Computed values

[PBE] ZrPtSi2 (100) (#31), 8.2 Å thick: mean density of states in a window of roughly ±0.2 eV centred on EF = 0.375 states/eV per atom